{"compound": "Si2GeO6", "space_group": "C2", "system": "+1% uniaxial strain along [010]", "method": "optB88-vdW", "mean electron effective mass [m_e]": 0.53}
{"compound": "InN3Sc2", "space_group": "P-3m1", "system": "+1.2% shear strain between [0001] and [1-100]", "method": "PBEsol", "remark": "doubtful", "mean electron effective mass [m_e]": 0.34}
{"compound": "Hf2Sn2S7Se", "space_group": "Cm", "system": "+2% biaxial strain in the (001) plane, other dimensions held", "method": "PBEsol", "remark": "doubtful: the gap is so narrow that the bands may be inverted", "mean electron effective mass [m_e]": 0.51}
{"compound": "HNaO5Zr2", "space_group": "Cm", "method": "r2SCAN+D3(BJ)", "mean electron effective mass [m_e]": 1.27}
{"compound": "CdHgS2", "space_group": "Cm", "system": "-0.5% uniaxial strain along [100]", "method": "GLLB-SC", "mean electron effective mass [m_e]": 0.10}
{"compound": "Mo2S3Se", "space_group": "P3m1", "system": "+2.4% shear strain between [11-20] and [0001]", "method": "r2SCAN", "remark": "doubtful", "mean electron effective mass [m_e]": 0.56}
{"compound": "CdGa4MgO8", "space_group": "F-43m", "method": "PBEsol", "mean electron effective mass [m_e]": 0.22}
{"compound": "HfTiGe2O8", "space_group": "Pm", "method": "GLLB-SC", "remark": "doubtful", "mean electron effective mass [m_e]": 6.59}
{"compound": "CdPbS2", "space_group": "Cm", "method": "r2SCAN+rVV10", "remark": "doubtful", "mean electron effective mass [m_e]": 0.69}
{"compound": "Pb3Se2Sn2Te3", "space_group": "I4mm", "system": "-3% uniaxial strain along [110]", "method": "PBEsol", "remark": "doubtful: the gap is so narrow that the bands may be inverted", "mean electron effective mass [m_e]": 0.15}
{"compound": "PtS4Sn", "space_group": "C2/m", "system": "+3% uniaxial strain along [001]", "method": "PBE+D3(BJ)", "mean electron effective mass [m_e]": 0.57}
{"compound": "CdZnPbGeO6", "space_group": "R3", "method": "PBE", "mean electron effective mass [m_e]": 0.14}
{"compound": "SeTe2Zn3", "space_group": "Cmc2_1", "method": "PBE", "mean electron effective mass [m_e]": 0.08}
{"compound": "GeO6SiZr", "space_group": "P2", "system": "at 5 GPa", "method": "mBJ", "mean electron effective mass [m_e]": 3.89}
{"compound": "La2SSe2", "space_group": "P-6m2", "method": "PBE", "mean electron effective mass [m_e]": 0.90}
{"compound": "GeSi9", "space_group": "Cm", "method": "PBEsol", "mean electron effective mass [m_e]": 0.26}